Computed values

Within HSE06 on r2SCAN+rVV10 geometries, the 180-degree domain wall lying in (100) in ferroelectric Pca21 HfO2 (unflipped tetragonal pattern, in-register polar layers, under +1.5% (a) and 0% (b) strain orthogonal to the polar axis) (remark: not checked against measurements) is found to have a calculated band gap (of a single domain, on the supercell's k-mesh) of 6.11 eV, a calculated band gap (with the walls, on the supercell's k-mesh) of 6.04 eV, a valence band edge relative to a single domain's of 0.05 eV and a conduction band edge relative to a single domain's of -0.02 eV.
Within HSE06 on r2SCAN+rVV10 geometries, polar o-phase HfO2 with Zr replacing 25% of the cations plane by plane, in adjacent cation planes normal to its a axis (polarization flipped uniformly in a stress-free Hf24Zr8O64 cell, Pbcm route with oxygen moving to the other side of the cation planes) is found to have a calculated band gap (at the transition state) of 5.77 eV.
wurtzite Al0.75Sc0.25N in which Be replaces 12.5% of the cations and 4.17% of the N sites are left vacant for charge compensation (stress-free, Al30Sc12Be6N46 SQS supercell, one configuration) was studied in r2SCAN+rVV10 (remark: the same calculation in HSE06 missed its lab check), where its calculated band gap (counting any defect levels) equals 2.49 eV.
Within r2SCAN+rVV10, P21/c-phase ZrO2 with an uncompensated oxygen-vacancy concentration of 3.12% of oxygen sites (epitaxially constrained to the polar phase's +2% biaxially strained (111) plane, in its own most stable orientation, Zr32O62 cell) (remark: not checked against measurements) is found to have a calculated band gap (counting any defect levels) of 1.11 eV.